DFT results

compound, case, theory, remark, isotropic hyperfine parameter a(⁶⁹Ga) [MHz], "b(⁶⁹Ga) (axial hf term, A∥ = a + 2b) [MHz]"
wurtzite GaN, "Cd_Ga-B_Ga, charge 0, spin 1/2, about C1 symmetry, nucleus: Ga with 4 N at 1.93 to 2.03 Å, 2.03 Å from the atom with the most spin", DD-PBE0 on HSE06 geometries, the isotropic part lacks core polarization, -83.7, 1.23